First-principles data

Ca3Zn2S5 (space group P3m1)
functional: DFT-r2SCAN
net magnetic moment μ: 0.0 μB/atom

FeTaO4 (space group I41md)
functional: r2SCAN+U
E_f: -2.6 eV atom⁻¹

AuScGeO5 (space group Cc)
functional: DFT-r2SCAN
mass density: 7.38 g/cm3
energy relative to the most stable decomposition products: 158 meV/atom
cohesive energy E_c: 4.99 eV atom⁻¹

PaIr3B2 (space group P6/mmm)
functional: DFT-PBEsol
E_f: -0.7 eV atom⁻¹